## subsurface interstitial S under the Si-terminated IrSi(011) surface, axes b < a < c, 1.3 S atoms/nm², most stable site 2.15 to 4.3 Å deep
r2SCAN+rVV10 on rescaled rev-vdW-DF2 geometries results
remark: the same calculation in rev-vdW-DF2 missed its lab check on pure metals; a whole plane shifted sideways, so it may depend on the slab's size
energy of absorption of sulfur with respect to gaseous H2S minus H2 (negative when exothermic): 2.72 eV
energy difference ΔE with respect to S at the surface adsorption site: 3.99 eV

## amorphous oxide of In and Zn in the atomic ratio 1:3, O atom (neighbours Zn at 1.90 Å (which has 4 O), Zn at 1.95 Å (4 O), Zn at 1.97 Å (4 O), Zn at 2.05 Å (4 O)), defect-free, quenched sample 7
LAK ΔSCF on r2SCAN geometries results
remark: not checked against measurements; a learned potential made the glass
O 1s chemical shift in binding energy, referenced to the average of all O sites in the defect-free film: 0.02 eV

## Rh thermal ALD on Rh(100) with Rh(acac)(CO)2 as the precursor and H2O as the co-reactant, doses: 10 Pa for 2 s then 100 Pa for 10 s, with 5 s purges, acac: acetylacetonate
a mean-field microkinetic model on optB88-vdW//rev-vdW-DF2 (worse than guessing on published processes) results
remark: this model missed its lab check; the model has no sink for the precursor's carbon, so any that stays limits growth; no sign that the precursor is stable; saturation is unsure, as dense layers rebuild the surface
ALD window upper limit (scan range 50–400 °C): 400 °C

## (-111)-oriented monoclinic HfO2 after surface hydroxylation (2.3 × 10¹⁴ terminal and 2.3 × 10¹⁴ bridging OH groups/cm²), N atom (in C16H40N4Ta; bonded to C and Ta) of reacted Ta(NtBu)(NEt2)3 (turned into C16H40N4Ta (with H from the slab, on O)), coverage 0.57 per nm²
r2SCAN ΔSCF on r2SCAN+rVV10 geometries results
remark: its lab check passed, but had no case like this; other products may be lower
EB(N 1s) (adsorbate-free surface E_vac = 0, calibrated to one experimental line): 401.35 eV

## H in place of one Mo atom 3.0 Å below the Mo(100) surface, H sits at the side of the vacancy, whose formation is included
rev-vdW-DF2 results
remark: this method missed its lab check on pure metals
E_f(H_Mo) with μ_H = ½ E(H2, g) and μ_Mo from bulk Mo: 2.24 eV
solute segregation energy (zero at the corresponding site 4.6 Å deep, negative where this site is more stable): -0.67 eV

## amorphous oxide of Ga and Zn in the atomic ratio 1:1, O atom (bonded to 2 Ga and 1 Zn; 2.36 Å from the defect) at an O vacancy (charge +2; the missing O was bonded to 2 Ga and 1 Zn; nearest metals Zn at 1.8 Å, Ga at 2.0 Å, Ga at 2.4 Å, Ga at 3.0 Å and Zn at 3.2 Å)
HSE06 on r2SCAN geometries results
remark: such values missed their lab check; a learned potential made the glass; the sign means little, as η is near 1
¹⁷O quadrupolar coupling constant C_Q: 5.44 MHz

## CoCp2 adsorbed on fluorinated anatase TiO2(101), with 5.2 terminal F and 5.2 bridging F per nm², coverage 0.86 per nm², intact
RPBE-D3//r2SCAN+rVV10 results
remark: not checked against measurements; a self-trapped state could be lower; the gap nearly closes, so it's sensitive to the cell and method
E_ads (negative for stable adsorption): -2.54 eV

## GaAs(110) surface without adsorbates, reaction WF6 → WF5* + F* (dissociative adsorption), 1.35 nm² cell
rev-vdW-DF2//r2SCAN+rVV10 results
remark: not checked against measurements
E_ads before reaction (negative = bound): -0.30 eV
energy of the product relative to the separated reactants: -0.21 eV

## Zn2SnO4 (P4122) with Ta/(Ta+Sn) = 6.25% (7.7×10²⁰ cm⁻³), periodic array of neutral dopants, at the undoped r2SCAN lattice, no spin-orbit coupling
r²SCAN results
remark: not checked against measurements
penetration of the Fermi level into the rigid conduction band of the undoped host filled with as many electrons: 0.966 eV
Fermi-level density of states N(EF) for the same number of electrons in rigid host bands: 1.5e+21 per eV per cm³

## gas-phase reaction SnCl2I2 + HI → SnClI3 + HCl
PBE0-D3(BJ)//ωB97X-D3(BJ) results
heat of reaction ΔH at 298 K: -25.1 kJ mol⁻¹

## a shorted capacitor of polar (Pca21) Hf0.5Zr0.5O2 (001) between Ti-ended TiN(111) electrodes, 8 cation planes thick, ordered alloy, rock-salt TiN strained to fit the film, abrupt single-domain model, polarization counted from cubic fluorite, with 1/2 H added for each outermost cation at its top interface
PBEsol with a finer k-mesh on r2SCAN+rVV10 geometries results
remark: not checked against measurements
[E(P↑) − E(P↓)]/A: 0.08 J m⁻²

## 4H-SiC [P63mc], Si on C's site next to Ti on Si's site, 4H polytype, charge -1, spin 1/2, on the quasi-cubic site of C and the quasi-cubic site of Si, about Cs symmetry, nucleus: Ti with 4 C at 1.98 to 2.36 Å and 3 Si at 2.35 to 2.64 Å, part of the defect and with the most spin
r2SCAN on HSE06 geometries results
remark: not checked against measurements; a mean over unlike nuclei or directions
CQ(⁴⁷Ti): -9.30 MHz

## amorphous phase of In-Ga-Zn-O with 10:1:1 cation stoichiometry, O atom (bonded to 3 In; to 4 In without the defect; 3.47 Å from the defect) at an O vacancy holding two H (charge +2; as one H on metal and a hydroxyl; the missing O was bonded to 2 In and 1 Ga; nearest metals Ga at 1.8 Å, In at 2.0 Å, In at 2.3 Å, In at 3.2 Å and In at 3.5 Å)
r²SCAN results
remark: not checked against measurements; a learned potential made the glass; without the cell's charged background, about 0.2 eV higher per unit of positive charge; with the core hole its sign may differ
initial-state ΔBE(O 1s) vs. the O mean in the defect-free film: 0.04 eV
O 1s binding energy shift in the initial-state approximation, relative to the same atom without the defect: 0.00 eV

## gaseous Ti(CF3)4, name: tetrakis(trifluoromethyl)titanium
ωB97M-V//ωB97X-D3(BJ) results
remark: not checked against measurements
vertical electron affinity EA_v: 3.41 eV
adiabatic EA: 4.13 eV
vertical detachment energy of the anion: 4.66 eV

## wurtzite GaN [P63mc], Mg on Ga's site next to interstitial Li, in its lowest form at each charge
HSE06 results
remark: not checked against measurements
minimum principal component of the elastic dipole tensor for q = 0 (positive = expansive): 6.7 eV
intermediate eigenvalue of the elastic dipole tensor in charge state 0 (positive for lattice expansion): 8.5 eV
largest principal value of the elastic dipole tensor in charge state 0 (positive for lattice expansion): 9.8 eV

## amorphous oxide of In and Ga in the atomic ratio 1:5, Ga atom (bonded to 5 O; to 6 O without the defect; 1.96 Å from the defect) at an O vacancy (charge 0; the missing O was bonded to 3 Ga; nearest metals Ga at 1.5 Å, Ga at 2.0 Å, Ga at 2.1 Å, In at 3.5 Å and Ga at 3.7 Å)
r²SCAN results
remark: not checked against measurements; a learned potential made the glass; with the core hole its sign may differ
initial-state ΔBE(Ga 1s) vs. the Ga mean in the defect-free film: -0.19 eV
Ga 1s binding energy shift in the initial-state approximation, relative to the same atom without the defect: 0.48 eV